First-principles data

| Formula | System | Method | Remark | Result |
|---|---|---|---|---|
| clean Ru(0001) | reaction [C2H3O2]* + AlMe3 → Me* + [C2H3O2]AlMe2* (AlMe3 = trimethylaluminium) at a full inhibitor layer of acetic acid (bound by AcOH → C2H3O2* + ½ H2; 7.6 per nm²), cell footprint 1.57 nm², gas pressure set to 10 Pa | transition-state theory on optB88-vdW//r2SCAN+rVV10 | not checked against measurements; with estimated vibrations | Arrhenius activation energy for reaction from the adsorbed state (250 °C) 1.78 eV; log10(k/s⁻¹) from the adsorbed state at 250 °C -4.1; log10 of the one-way (forward) rate per site in s⁻¹ at 250 °C, with no reverse reaction -10.4 |
| pristine TiN(100) | reaction [C2H5O]* + Ru(EtCp)2 → EtCp* + [C2H5O]Ru(EtCp) (Ru(EtCp)2 = bis(ethylcyclopentadienyl)ruthenium) at a full inhibitor layer of ethanol (bound by EtOH → C2H5O* + ½ H2; 6.7 per nm²), less one molecule per cell,, cell footprint 1.78 nm², gas pressure set to 10 Pa | transition-state theory on r2SCAN+rVV10 | not checked against measurements; a lower path may exist; from a constrained structure, not a true saddle; its electronic state is in doubt; with estimated vibrations | Arrhenius activation energy for reaction from the adsorbed state (250 °C) 5.75 eV; log10 of the pre-exponential factor for the reaction from the adsorbed state in s⁻¹ at 250 °C 13.5; log10(k/s⁻¹) from the adsorbed state at 250 °C -41.9 |
| a-Al2O3 (7.2 OH/nm²) | reaction O-H* + MoO2Br2 → O-MoO2Br* + HBr, cell footprint 1.11 nm², gas pressure set to 10 Pa | transition-state theory on HSE06-D3(BJ)//r2SCAN+rVV10 | r2SCAN+rVV10 missed its lab check on sticking probabilities; includes a surface proton's move; one patch of a glass that a learned potential made; other bonds change too; the slab has a lower form | Arrhenius activation energy for reaction from the adsorbed state (250 °C) 0.64 eV; log10(k/s⁻¹) from the adsorbed state at 250 °C 7.2 |
| clean W(110) | reaction WCl5 → WCl4* + Cl* at a full inhibitor layer of bis(dimethylamino)dimethylsilane (bound by SiMe2(NMe2)2 → SiC4H12N* + C2H6N*; 1.3 per nm²), cell footprint 1.48 nm², gas pressure set to 10 Pa | transition-state theory on r2SCAN+rVV10 | not checked against measurements; from a constrained structure, not a true saddle; the adsorbed precursor is ionized, so this holds only at about one per cell; the rate leaves out the wait in a deeper state, so may be far too fast; the top may be a constrained point on the way into the layer; with estimated vibrations | Arrhenius activation energy for reaction from the adsorbed state (400 °C) 0.09 eV; log10 of the pre-exponential factor for the reaction from the adsorbed state in s⁻¹ at 400 °C 13.0; log10(k/s⁻¹) from the adsorbed state at 400 °C 12.3 |
| buckled-dimer p(2×2) phase of the clean (100) face of silicon | reaction SiH4 → SiH3* + H*, cell footprint 1.18 nm², gas pressure set to 10 Pa | transition-state theory on optB88-vdW//r2SCAN+rVV10 | r2SCAN+rVV10 missed its lab check on sticking probabilities; a lower path may exist | Arrhenius activation energy for reaction from the adsorbed state (250 °C) 0.34 eV; log10(k/s⁻¹) from the adsorbed state at 250 °C 8.9; decadic logarithm of the reverse reaction rate constant, k in s⁻¹, at 250 °C -6.6; log10 of the reaction probability per impingement at T = 250 °C -2.7 |
| a-HfO2 (6.7 OH/nm²) | reaction MoCl5 → MoCl4* + Cl*, cell footprint 1.19 nm², gas pressure set to 10 Pa | transition-state theory on ωB97M-V//r2SCAN+rVV10 | r2SCAN+rVV10 missed its lab check on sticking probabilities; includes a rearrangement of the surface; one patch of a glass that a learned potential made; other bonds change too | Arrhenius activation energy for reaction from the adsorbed state (250 °C) 0.37 eV; log10(k/s⁻¹) from the adsorbed state at 250 °C 8.4 |
| AlN(0001) surface terminated by NH2 on three quarters of the top Al and by NH3 on the remaining quarter | reaction Ru(tmm)(CO)3 → Ru(tmm)(CO)2* + CO (Ru(tmm)(CO)3 = tricarbonyl(trimethylenemethane)ruthenium), cell footprint 1.00 nm², gas pressure set to 10 Pa | transition-state theory on HSE06-D3(BJ)//r2SCAN+rVV10 | r2SCAN+rVV10 missed its lab check on sticking probabilities; the polar slab has an unscreened field; the saddle may be that of another motion | Arrhenius activation energy for reaction from the adsorbed state (250 °C) 1.89 eV; log10(k/s⁻¹) from the adsorbed state at 250 °C -4.9; decadic logarithm of the reverse reaction rate constant, k in s⁻¹, at 250 °C 3.3; log10 of the reaction probability per impingement at T = 250 °C -17.8 |
| a-SiO2 (4.1 OH/nm²) | reaction O-H* + AlMe3 → O-AlMe2* + CH4 (AlMe3 = trimethylaluminium) at a full inhibitor layer of acetic acid (bound by AcOH + OH* → C2H3O2* + H2O; 3.4 per nm²), cell footprint 1.45 nm², gas pressure set to 10 Pa | transition-state theory on r2SCAN+rVV10 | not checked against measurements; one patch of a glass that a learned potential made; the slab has a lower form; with estimated vibrations | Arrhenius activation energy for reaction from the adsorbed state (250 °C) 1.03 eV; log10 of the pre-exponential factor for the reaction from the adsorbed state in s⁻¹ at 250 °C 13.1; log10(k/s⁻¹) from the adsorbed state at 250 °C 3.2; decadic logarithm of the reverse reaction rate constant, k in s⁻¹, at 250 °C -12.6; Arrhenius activation energy of the gaseous product's desorption step, 250 °C 0.06 eV; log10 of the prefactor of desorption of the gaseous product in s⁻¹ at 250 °C 12.9 |